Computed values

Task: estimate the HSE06 ΔSCF on r2SCAN+rVV10 geometries result for a surface Zr atom (bonded to 6 O, and to F of the adsorbate; 1.1 Å below the adsorbate-free surface's top heavy atom; one of 2 alike) beside intact adsorbed hexafluorobutadiene on pristine (1̄11) facet of m-ZrO₂ (θ = 0.75 nm⁻²) (remark: its lab check passed, but had no case like this; at best metastable, as a reacted form is lower; less sure for a transition metal in a compound).
Answer: core-level Zr 3d5/2 binding-energy shift (relative to the substrate's own line) 0.17 eV